Computed values

bare Ru(0001), bis(cyclopentadienyl)nickel adsorbed on a full inhibitor layer of aniline (bound by aniline → C6H6N* + ½ H2; 1.9 per nm²), less one molecule per cell,, 1.57 nm² cell; transition-state theory on optB88-vdW//r²SCAN+rVV10 (remark: not checked against measurements; with estimated vibrations); Arrhenius activation energy of molecular desorption (250 °C): 3.14 eV; log10 of the rate constant of molecular desorption in s⁻¹ (150 °C): -17.9; log10 of the rate constant of molecular desorption in s⁻¹ (250 °C): -10.7; log10 of the rate constant of molecular desorption in s⁻¹ (350 °C): -5.9
a-SiO2 slab with 4.1 surface OH per nm², Si(NCO)4 adsorbed on a full inhibitor layer of (dimethylamino)trimethylsilane (bound by SiMe3(NMe2) + H* → SiC3H9* + C2H7N; 2.8 per nm²), less one molecule per cell,, 1.45 nm² surface unit cell; r²SCAN+rVV10 (remark: not checked against measurements; one patch of a glass that a learned potential made; the slab has a lower form); molecular adsorption energy (negative if bound): -0.92 eV
clean NiAl (110) facet, reaction Ru(EtCp)2 → C14H17Ru* + H* (by C-H scission; Ru(EtCp)2 = bis(ethylcyclopentadienyl)ruthenium) at a full inhibitor layer of aniline (bound by aniline → C6H6N* + ½ H2; 4.3 per nm²), less one molecule per cell,, 0.92 nm² supercell, gas pressure 10 Pa; transition-state theory on r²SCAN+rVV10 (remark: not checked against measurements; crowded by its periodic images; with estimated vibrations); Arrhenius activation energy of the reaction from the adsorbed state (250 °C): 1.84 eV; log10 of the prefactor of the reaction from the adsorbed state in s⁻¹ (250 °C): 14.0; log10 of the rate constant of the reaction from the adsorbed state in s⁻¹ (250 °C): -3.7
bare (110) face of tungsten, reaction [C3H5O]* + MoCl5 → Cl* + [C3H5O]MoCl4 at a full inhibitor layer of acetone (bound by acetone → C3H5O* + ½ H2; 4.7 per nm²), 1.48 nm² surface unit cell; rev-vdW-DF2//r²SCAN+rVV10 (remark: not checked against measurements); reaction energy (from the separated reactants to the adsorbed products): -1.50 eV; reaction energy (from the separated reactants to the separated products): -0.08 eV
clean TiN (100) facet, H2 adsorbed on a full inhibitor layer of hexafluoroacetylacetone (enol) (bound by Hhfac → C5HO2F6* + ½ H2; 2.8 per nm²), 1.78 nm² surface unit cell; r²SCAN+rVV10 (remark: this method missed its lab check on layers' densities and losses); molecular adsorption energy (negative if bound): -0.24 eV
bare Mo(110), reaction MoF6 → MoF5* + F* at a full inhibitor layer of 3-hexyne (bound by hexyne → C6H9* + ½ H2; 3.3 per nm²), 1.54 nm² cell; r²SCAN+rVV10; Bader charge of the reacting F atom at the transition state: -0.73 e
bare (111) face of copper, bis(ethylcyclopentadienyl)ruthenium adsorbed on a full inhibitor layer of p-toluidine (bound by toluidine → C7H8N* + ½ H2; 4.0 per nm²), 1.48 nm² supercell, gas pressure 10 Pa; transition-state theory on rev-vdW-DF2//r²SCAN+rVV10 (remark: not checked against measurements; with estimated vibrations); log10 of the equilibrium fractional coverage by the intact molecule, ignoring reactions (250 °C): -9.8
bare Ru(0001) versus AlN(0001), with NH2 on three in four of the top Al atoms and NH3 on the rest, initial uptake of tris(acetylacetonato)ruthenium with no inhibitor, precursor at 10 Pa; transition-state theory on rev-vdW-DF2//r²SCAN+rVV10 (no better than guessing on published processes) (remark: this method missed its lab check on sticking probabilities; first steps on ideal surfaces, not a film's selectivity; this approach missed its lab check on selectivity; uptake on AlN may be too high; uptake on Ru(0001) may be too high); log10 of the uptake rate on Ru(0001) over that on AlN (150 °C): 15.5; log10 of the uptake rate on Ru(0001) over that on AlN (250 °C): 14.2; log10 of the uptake rate on Ru(0001) over that on AlN (350 °C): 13.3
amorphous HfO2 surface of 6.7 OH/nm² carrying the O-MoOF3* product of the MoOF4 step O-H* + MoOF4 → O-MoOF3* + HF, reaction MoOF3* + H2 → MoHF3(OH)*, 1.19 nm² supercell, gas pressure 10 Pa; transition-state theory on optB88-vdW//r²SCAN+rVV10 (remark: not checked against measurements; one patch of a glass that a learned potential made; the precursor's own reaction is doubtful; with estimated vibrations); log10 of the rate constant of the reaction from the adsorbed state in s⁻¹ (250 °C): -7.0
bare Cu(111) versus hydroxylated monoclinic ZrO2(-111), with 4.5 bridging OH per nm², initial uptake of (cyclopentadienyl)trimethoxohafnium with no inhibitor, precursor at 10 Pa; transition-state theory on optB88-vdW//r²SCAN+rVV10 (no better than guessing on published processes) (remark: r2SCAN+rVV10 missed its lab check on sticking probabilities; first steps on ideal surfaces, not a film's selectivity; this approach missed its lab check on selectivity; uptake on ZrO2 may be too high); log10 of the uptake rate on Cu(111) over that on ZrO2 (250 °C): -6.0
a-InGaZnO4 slab with 6.9 surface OH per nm², tricarbonyl(2,3-dimethylbutadiene)ruthenium adsorbed, 1.16 nm² surface unit cell; ωB97M-V//r²SCAN+rVV10 (remark: not checked against measurements; one patch of a glass that a learned potential made; the slab has a lower form); molecular adsorption energy (negative if bound): -0.93 eV
bare (0001) face of cobalt, HfCl4 adsorbed on a full inhibitor layer of trimethoxy(propyl)silane (bound by Si(nPr)(OMe)3 → SiC6H15O3* + ½ H2; 1.4 per nm²), 1.47 nm² supercell, gas pressure 10 Pa; transition-state theory on r²SCAN+rVV10 (remark: not checked against measurements; the inhibitors move aside, over an unknown barrier; with estimated vibrations); log10 of the equilibrium fractional coverage by the intact molecule, ignoring reactions (250 °C): 0.0
β-Si3N4(0001) with 6.0 OH and 6.0 NH per nm², carrying the product of O-H* + Ru(dmpd)2 → O-Ru(dmpd)* + Hdmpd, reaction Ru(dmpd)* + H2 → RuH* + Hdmpd, 1.50 nm² surface unit cell; ωB97M-V//r²SCAN+rVV10 (remark: not checked against measurements; a spin crossing wasn't calculated; the precursor's own reaction is doubtful; the saddle may be that of another motion; the slab has a lower form); activation barrier (from the adsorbed state): 0.39 eV; transition-state energy (relative to the separated reactants): 0.13 eV
hydroxylated monoclinic ZrO2(-111), with 4.5 bridging OH per nm², carrying the product of O-H* + Ru(PhEt)(Et-chd) → O-Ru(PhEt)(Et-chd·H)*, reaction Ru(PhEt)(Et-chd·H)* + H2 → Ru(Et-chd·H)(H2)* + PhEt (with further changes of bonds, with the co-reactant's H-H bond parted), 1.33 nm² supercell, gas pressure 10 Pa; transition-state theory on rev-vdW-DF2//r²SCAN+rVV10 (remark: not checked against measurements; a lower path may exist; an unconfirmed saddle; other bonds change too; the saddle may be that of another motion; with estimated vibrations); log10 of the rate constant of the reaction from the adsorbed state in s⁻¹ (250 °C): -2.6
Si0.5Ge0.5(100) with Si–Ge dimers each carrying OH on the Si and H on the Ge, the OH alternating sides along the row, reaction Ru(tmm)(CO)3 → Ru(tmm)(CO)2* + CO (Ru(tmm)(CO)3 = tricarbonyl(trimethylenemethane)ruthenium), 1.22 nm² surface unit cell; rev-vdW-DF2//r²SCAN+rVV10 (remark: r2SCAN+rVV10 missed its lab check on barriers; one random arrangement of the alloy); activation barrier (from the adsorbed state): 1.65 eV; transition-state energy (relative to the separated reactants): 1.09 eV
amorphous MoO3 with 4.1 OH per nm² (a model of molybdenum's native oxide), reaction Ru(EtCp)2 → C14H17Ru* + H* (by C-H scission, and then H2O leaves to the gas; Ru(EtCp)2 = bis(ethylcyclopentadienyl)ruthenium) at a full inhibitor layer of butanethiol (bound by BuSH + OH* → C4H9S* + H2O; 4.1 per nm²), less one molecule per cell,, 1.46 nm² cell; r²SCAN+rVV10 (remark: one patch of a glass that a learned potential made); reacting H-O distance at the transition state: 1.33 Å; reacting C-O distance at the transition state: 1.31 Å; reacting C-H distance at the transition state: 2.30 Å
bare cubic TaN(100), distorted, bis(acetylacetonato)dioxomolybdenum adsorbed, 1.54 nm² cell, gas at 10 Pa; transition-state theory on r²SCAN+rVV10 (remark: not checked against measurements; a structure isn't fully relaxed; crowded by its periodic images; the adsorbed molecule has a nearly broken bond; the ideal slab's distortion is peculiar to this cell); log10 of the equilibrium fractional coverage by the intact molecule, ignoring reactions (250 °C): 0.0
amorphous WO3, OH coverage 4.1 nm⁻² (native WOx model), reaction C6H11O* + H2 → C6H12O + H* at a full inhibitor layer of 3-hexyne (bound by hexyne + H* → C6H11*; 2.7 per nm²), 1.46 nm² surface unit cell; optB88-vdW//r²SCAN+rVV10 (remark: r2SCAN+rVV10 missed its lab check on layers' densities and losses; one patch of a glass that a learned potential made); activation barrier (from the adsorbed state): 2.36 eV; transition-state energy (relative to the separated reactants): 2.28 eV; reaction energy (from the separated reactants to the adsorbed products): 1.15 eV; reaction energy (from the separated reactants to the separated products): 1.84 eV; desorption energy of the gaseous product: 0.69 eV
amorphous Ta2O5 with 4.7 OH per nm², reaction C2H5O* + H2 → EtOH + H* at a full inhibitor layer of ethanol (bound by EtOH + OH* → C2H5O* + H2O; 4.7 per nm²), 1.27 nm² cell; optB88-vdW//r²SCAN+rVV10 (remark: r2SCAN+rVV10 missed its lab check on layers' densities and losses; a higher saddle may lie on the way; an unconfirmed saddle; one patch of a glass that a learned potential made; the slab has a lower form); activation barrier (from the adsorbed state): 1.30 eV; transition-state energy (relative to the separated reactants): 1.19 eV